crystal, symmetry, functional, D(E) averaged from about 0.2 eV below to about 0.2 eV above EF [states/eV per atom], average vF [10⁵ m/s], shear modulus (VRH average) [GPa], polycrystalline Young's modulus (Hill) [GPa], elastic stiffness coefficient c11 [GPa], elastic stiffness coefficient c12 [GPa]
VCu, P4/mmm, r²SCAN, 1.152, 3.787, 55.94, 152.1, 242.3, 120.0